Sb₄Ga₄P₅As₃ (Cm) / PET-OMat-S (machine-learned potential) / heat of formation 0.0 eV per atom
LiAuTa2O6 (R3) / r²SCAN (remark: doubtful: it includes the strain energy of another functional's geometry) / heat of formation -2.4 eV per atom
Si₄GeC₃ (P4̄3m) / WC / heat of formation 0.2 eV per atom
Hg2TeS (P4/mmm) / PBE / heat of formation 0.3 eV per atom